Calculated properties

amorphous indium zinc oxide with an atomic In:Zn ratio of 1:2, In atom (bonded to 5 O; to 6 O without the defect; 2.55 Å from the defect) at an O vacancy (charge +2; the missing O was bonded to 3 In and 1 Zn; nearest metals In at 2.2 Å, Zn at 2.2 Å, In at 2.5 Å, In at 2.5 Å and Zn at 3.2 Å) by DFT (r2SCAN) (remark: such values missed their lab check, which had only other elements; a learned potential made the glass; includes a lasting rearrangement of the glass; the sign means little, as η is near 1) => quadrupole coupling C_Q of ¹¹⁵In 266 MHz, field-gradient asymmetry η 0.92
amorphous indium gallium oxide with an atomic In:Ga ratio of 1:1, In atom (bonded to 5 O at 2.07 to 2.32 Å), quenched structure 6, no defects by HSE06 on r2SCAN geometries (remark: such values missed their lab check, which had only other elements; a learned potential made the glass) => quadrupole coupling C_Q of ¹¹⁵In 291 MHz
amorphous indium gallium oxide with an atomic In:Ga ratio of 2:1, In atom (bonded to 5 O; to 6 O without the defect; 2.55 Å from the defect) at an O vacancy (charge +2; the missing O was bonded to 2 In and 1 Ga; nearest metals Ga at 2.0 Å, In at 2.3 Å, In at 2.6 Å, Ga at 2.9 Å and Ga at 3.7 Å) by DFT (r2SCAN) (remark: such values missed their lab check, which had only other elements; a learned potential made the glass) => quadrupole coupling C_Q of ¹¹⁵In 240 MHz, field-gradient asymmetry η 0.51
amorphous multicomponent oxide with In, Ga and Zn cations in a mole ratio of 1:3:2, In atom (bonded to 4 O and 1 H; to 5 O without the defect; 1.95 Å from the defect) at an O vacancy holding one H (charge +1; as H on metal; the missing O was bonded to 2 In and 1 Ga; nearest metals In at 1.9 Å, In at 2.1 Å, Ga at 2.8 Å, Zn at 3.3 Å and Ga at 3.4 Å) by HSE06 on r2SCAN geometries (remark: such values missed their lab check, which had only other elements; a learned potential made the glass) => quadrupole coupling C_Q of ¹¹⁵In 323 MHz
amorphous In-Zn oxide (In:Zn = 1:1), In atom (bonded to 6 O at 2.08 to 2.32 Å), defect-free, quenched sample 5 by HSE06 on r2SCAN geometries (remark: such values missed their lab check, which had only other elements; a learned potential made the glass) => quadrupole coupling C_Q of ¹¹⁵In -191 MHz
amorphous multicomponent oxide with In, Ga and Zn cations in a mole ratio of 10:1:1, In atom (bonded to 5 O; to 6 O without the defect; 3.85 Å from the defect) at an O vacancy holding two H (charge +2; as one H on metal and a hydroxyl; the missing O was bonded to 3 In and 1 Ga; nearest metals Ga at 1.8 Å, In at 2.2 Å, In at 2.5 Å, In at 2.8 Å and In at 3.6 Å) by HSE06 on r2SCAN geometries (remark: such values missed their lab check, which had only other elements; a learned potential made the glass; includes a lasting rearrangement of the glass; the sign means little, as η is near 1) => quadrupole coupling C_Q of ¹¹⁵In 265 MHz
amorphous multicomponent oxide with In, Ga and Zn cations in a mole ratio of 3:1:1, In atom (bonded to 6 O; 3.92 Å from the defect) at an O vacancy (charge 0; the missing O was bonded to 3 In and 1 Zn; nearest metals In at 1.8 Å, In at 2.1 Å, Zn at 2.4 Å, In at 2.4 Å and Ga at 2.9 Å) by DFT (r2SCAN) (remark: such values missed their lab check, which had only other elements; a learned potential made the glass) => quadrupole coupling C_Q of ¹¹⁵In 111 MHz, field-gradient asymmetry η 0.82
amorphous multicomponent oxide with In, Ga and Zn cations in a mole ratio of 3:2:1, In atom (bonded to 5 O; 3.33 Å from the defect) at interstitial H (charge -1; as H on metal; nearest metals Ga at 1.7 Å, Ga at 1.9 Å, Ga at 2.8 Å, Ga at 2.9 Å and In at 3.3 Å) by LAK on r2SCAN geometries (remark: such values missed their lab check, which had only other elements; a learned potential made the glass; usually not the lowest form at this charge) => quadrupole coupling C_Q of ¹¹⁵In 224 MHz
amorphous In-Ga-Zn oxide (In:Ga:Zn = 2:1:2), In atom (neighbours O at 2.04, 2.07, 2.12, 2.28 and 2.45 Å; nearest metal In at 3.19 Å; 2.77 Å from the defect) at interstitial H (charge +1; as a hydroxyl; nearest metals Zn at 2.5 Å, Zn at 2.6 Å, In at 2.8 Å, In at 2.8 Å and In at 3.2 Å) by LAK on r2SCAN geometries (remark: such values missed their lab check, which had only other elements; a learned potential made the glass; includes a lasting rearrangement of the glass) => quadrupole coupling C_Q of ¹¹⁵In -375 MHz, field-gradient asymmetry η 0.65
amorphous multicomponent oxide with In, Ga and Zn cations in a mole ratio of 5:1:3, In atom (bonded to 5 O and 1 H; to 5 O without the defect; 1.94 Å from the defect) at an O vacancy holding two H (charge 0; as two H on metals; the missing O was bonded to 2 In and 2 Zn; nearest metals In at 2.1 Å, Zn at 2.3 Å, In at 2.4 Å, Zn at 2.6 Å and Zn at 3.7 Å) by DFT (r2SCAN) (remark: such values missed their lab check, which had only other elements; a learned potential made the glass) => quadrupole coupling C_Q of ¹¹⁵In 191 MHz, field-gradient asymmetry η 0.51
amorphous In-Ga-Zn oxide (In:Ga:Zn = 4:1:1), In atom (bonded to 4 O and 1 H; to 5 O without the defect; 2.12 Å from the defect) at an O vacancy holding two H (charge +2; as one H on metal and a hydroxyl; the missing O was bonded to 3 In; nearest metals In at 2.1 Å, In at 2.1 Å, In at 2.2 Å, In at 3.0 Å and In at 3.5 Å) by HSE06 on r2SCAN geometries (remark: such values missed their lab check, which had only other elements; a learned potential made the glass; the structure isn't a minimum in HSE06) => quadrupole coupling C_Q of ¹¹⁵In -252 MHz
amorphous indium zinc oxide with an atomic In:Zn ratio of 1:3, In atom (bonded to 6 O; 3.56 Å from the defect) at an O vacancy (charge +2; the missing O was bonded to 2 In and 2 Zn; nearest metals In at 2.4 Å, In at 2.5 Å, Zn at 2.5 Å, Zn at 2.9 Å and Zn at 2.9 Å) by LAK on r2SCAN geometries (remark: such values missed their lab check, which had only other elements; a learned potential made the glass) => quadrupole coupling C_Q of ¹¹⁵In -286 MHz